Crystal & Case & Functional & Remark & Thermochemical threshold Eth(0 K) [eV] \\
\hline
gas-phase dissociative electron attachment e⁻ + CrO2H(NMe2) → CrO2H + NMe2⁻ & - & PBE0-D3(BJ)//ωB97X-D3(BJ) & not checked against measurements; the double hybrid and the other functionals disagree & 2.73 \\
gas-phase ion-pair formation e⁻ + PMe2(OiPr) → PMe2⁻ + OiPr⁺ (rearranged) + e⁻ & - & B2GP-PLYP-D3(BJ)//ωB97X-D3(BJ) & not checked against measurements & 8.74 \\
gas-phase dissociative electron capture by Pd(NH₂)(2,4-pentanedionate) yielding Pd(NH₂)⁻ and the neutral 2,4-pentanedionate radical & acac: acetylacetonato & PBE0-D3(BJ)//ωB97X-D3(BJ) & not checked against measurements & 1.80 \\
gas-phase electron–TaCl₄(NiPr₂) collision process yielding the TaCl₃(NiPr₂)⁺ fragment ion, a neutral Cl atom and 2 free electrons & - & r²SCAN-D4//ωB97X-D3(BJ) & not checked against measurements & 9.85 \\
gas-phase dissociative electron attachment e⁻ + WMe5 → WMe4 + CH3⁻ & - & CCSD(T)//ωB97X-D3(BJ) & not checked against measurements & 1.74 \\
the gas-phase dissociative ionization e⁻ + TeH(NiPr2) → Te(NiPr2) + H⁺ + 2 e⁻ & - & PBE0-D3(BJ)//ωB97X-D3(BJ) & not checked against measurements & 15.99 \\
the gas-phase dissociative electron attachment e⁻ + IrCp(CO)(thf) → Ir(CO)(thf) + Cp⁻ & thf: tetrahydrofuran & ωB97M-V//ωB97X-D3(BJ) & not checked against measurements & 1.10 \\
the gas-phase dissociative electron attachment e⁻ + Ga(NH2)(NHtBu)2 → Ga(NHtBu)2⁻ + NH2 & - & B2GP-PLYP-D3(BJ)//ωB97X-D3(BJ) & not checked against measurements & 2.24 \\
the gas-phase dissociative electron attachment e⁻ + PdCl2(tmeda) → PdCl(tmeda) + Cl⁻ & tmeda: tetramethylethylenediamine & r²SCAN-D4//ωB97X-D3(BJ) & not checked against measurements & -0.02 \\
gas-phase dissociative ionization e⁻ + HfCp(OH)2 → Hf(OH)2⁺ + Cp + 2 e⁻ & - & CCSD(T)//ωB97X-D3(BJ) & not checked against measurements & 10.85 \\
gas-phase dissociative electron attachment e⁻ + Pt(NH2)(acac) → Pt(acac)⁻ + NH2 & acac: acetylacetonato & r²SCAN-D4//ωB97X-D3(BJ) & not checked against measurements & 2.43 \\
the gas-phase dissociative ionization e⁻ + MnCp(CO)2(CNMe) → MnCp(CO)2 + CNMe⁺ + 2 e⁻ & CNMe: methyl isocyanide & r²SCAN-D4//ωB97X-D3(BJ) & the double hybrid and the other functionals disagree; a ground state's spin is unsure & 13.41 \\
the gas-phase dissociative ionization e⁻ + TiH(vinyl)3 → Ti(vinyl)3⁺ + H + 2 e⁻ & - & PBE0-D3(BJ)//ωB97X-D3(BJ) & not checked against measurements & 8.55 \\
gas-phase ion-pair formation e⁻ + ScCl3(NMe3) → ScCl3⁻ + NMe3⁺ + e⁻ & - & ωB97M-V//ωB97X-D3(BJ) & not checked against measurements & 7.65 \\
gas-phase dissociative electron attachment e⁻ + HfH(NMe2)2 → Hf(NMe2)2⁻ + H & - & r²SCAN-D4//ωB97X-D3(BJ) & not checked against measurements & 3.08 \\
gas-phase dissociative electron attachment e⁻ + CoH(iPr-amd) → Co(iPr-amd) + H⁻ & iPr-amd: N,N'-diisopropylacetamidinato & ωB97M-V//ωB97X-D3(BJ) & not checked against measurements & 2.33 \\